First-principles data

Compound & Space group & System & Theory & Remark & Result & measured \\
\hline
RhCu7 & Fm-3m & Rh_Cu× (next to 10 Cu and 2 Rh), 32-atom cell & HSE06 & - & density of states within about 0.4 eV of the Fermi level 0.324 states/eV per atom & - \\
SrPt2In2 & P2_1/m & La_Sr, 25% La & vdW-DF-cx & - & density of states within about 0.4 eV of the Fermi level 0.490 states/eV per atom & - \\
Mg4Zr8In19Pb & Cm & - & HSE06 & - & density of states within about 0.4 eV of the Fermi level 0.379 states/eV per atom & - \\
SrPdPO5 & C2/c & Ag substituting for Pd, 1 in 4 & HSE06 & doubtful: a missing or small moment may come from starting with too little spin, or none & density of states within about 0.4 eV of the Fermi level 0.091 states/eV per atom & - \\
awaruite (Ni3Fe) & - & - & mBEEF & - & density of states within about 0.4 eV of the Fermi level 0.649 states/eV per atom; spin polarisation near the Fermi level -62.39 %; largest spin moment on one atom 3.169 μB & ordered moment = 2.97 μB (Cu3Au type (L1_2), for Fe, 298 K, neutron diffraction and magnetization) \\
PuGa6 & P4/nbm & Hf_Pu, 1 in 4 & r2SCAN & not the ground state & density of states within about 0.4 eV of the Fermi level 0.489 states/eV per atom; spin polarisation near the Fermi level 55.22 %; net spin moment of the cell 16.43 μB; largest spin moment on one atom 5.109 μB & - \\
Hf3O & P6_322 & N_O, 1 in 6 & HSE06 & - & density of states within about 0.4 eV of the Fermi level 0.405 states/eV per atom & - \\
niobium digermanide & P3_212 & Pt_Ge, 1 in 18 & r2SCAN+SOC & - & density of states within about 0.4 eV of the Fermi level 0.357 states/eV per atom & - \\
Sc5In4Ga & P4/mmm & - & r2SCAN+SOC & - & density of states within about 0.4 eV of the Fermi level 0.780 states/eV per atom & - \\
RhCu2Zn5 & C2/m & - & r2SCAN+D3(BJ)-ATM & - & density of states within about 0.4 eV of the Fermi level 0.270 states/eV per atom & - \\
antiperovskite Sc3InN & Pm-3m & Be substituting for In, 1 in 8 & r2SCAN & - & density of states within about 0.4 eV of the Fermi level 0.444 states/eV per atom & - \\
MoCu5 & R-3c & neutral Cu vacancy (next to 10 Cu and 2 Mo), 36-atom cell & HISS & - & density of states within about 0.4 eV of the Fermi level 0.451 states/eV per atom & - \\
Ti2InN MAX phase & - & Mg_Ti, 1 in 16 & r2SCAN & - & density of states within about 0.4 eV of the Fermi level 0.492 states/eV per atom & - \\
ScAgZnAl & F-43m & - & PBEsol & - & density of states within about 0.4 eV of the Fermi level 0.316 states/eV per atom & - \\
NbRh5Si & P4/mmm & neutral Si-on-Rh antisite (11-fold site), 28-atom cell & SOGGA & - & density of states within about 0.4 eV of the Fermi level 0.660 states/eV per atom & - \\
Ti3SnC & C2/m & W_Ti (site 2 of 2), 1 in 18 & GAM & - & density of states within about 0.4 eV of the Fermi level 0.903 states/eV per atom & - \\
Ti2Ge & P4/nmm & Hf_Ti (5-fold site), 1 in 16 & HISS & - & density of states within about 0.4 eV of the Fermi level 0.595 states/eV per atom & - \\
AuClF & C2/c & - & HSE06+D3(BJ) & - & density of states within about 0.4 eV of the Fermi level 0.256 states/eV per atom; energy of mixing from AuF2 and AuCl2 in the Cmce structure -4.862 meV/atom & - \\
ZrSn2Se3Te3 & Cm & - & r2SCAN+D3(BJ) & - & density of states within about 0.4 eV of the Fermi level 0.189 states/eV per atom & - \\
Zr2TiPtSi4 & Pm & Vac_Zr× (15-fold site), 32-atom cell & PBEsol & - & density of states within about 0.4 eV of the Fermi level 0.532 states/eV per atom & - \\
TaTiNb22 & C2/m & - & r2SCAN & - & density of states within about 0.4 eV of the Fermi level 1.379 states/eV per atom; energy of mixing from TiNb11 and TaNb11 in the Cmmm structure -0.578 meV/atom & - \\
LuTi7Co8 & Fd-3m & far pair & r2SCAN & - & density of states within about 0.4 eV of the Fermi level 0.560 states/eV per atom; spin polarisation near the Fermi level 58.64 %; largest spin moment on one atom 1.437 μB; interaction energy of the pair (negative for attraction) 0.113 eV & - \\
SrNiCu2Ga4 & R-3m & Co substituting for Ni, 1 in 4 & r2SCAN+rVV10 & - & density of states within about 0.4 eV of the Fermi level 0.358 states/eV per atom & - \\
MgGa & P-6m2 & In substituting for Ga, 1 in 18 & r2SCAN+rVV10 & doubtful & density of states within about 0.4 eV of the Fermi level 0.317 states/eV per atom & - \\
fluorite-type PtSn2 & Fm-3m & - & HSE06 & - & density of states within about 0.4 eV of the Fermi level 0.262 states/eV per atom & - \\
HfRh6Sb & P4/mmm & neutral Sb vacancy, 32-atom cell & HSE06 & - & density of states within about 0.4 eV of the Fermi level 0.488 states/eV per atom & - \\
Hf3TiSe8 & P2/m & As_Se (site 3 of 4), 12.5% As & r2SCAN-L & - & density of states within about 0.4 eV of the Fermi level 0.265 states/eV per atom & - \\
Sr3Pd7Si2 & C2/m & - & r2SCAN & - & density of states within about 0.4 eV of the Fermi level 0.375 states/eV per atom & - \\
indium & I4/mmm & Au_In, 1 in 32 & HISS & - & density of states within about 0.4 eV of the Fermi level 0.373 states/eV per atom & - \\
tungsten & Pm-3n & Pt_W (12-fold site), 1 in 32 & rVV10 & - & density of states within about 0.4 eV of the Fermi level 0.516 states/eV per atom & - \\
Nb4VRu & P4/mmm & Pt_Ru, 1 in 4 & r2SCAN & - & density of states within about 0.4 eV of the Fermi level 0.917 states/eV per atom & - \\
delafossite PdCoO2 & R-3m & Ti substituting for Co, 1 in 7 & MGGAC & doubtful & density of states within about 0.4 eV of the Fermi level 0.308 states/eV per atom & - \\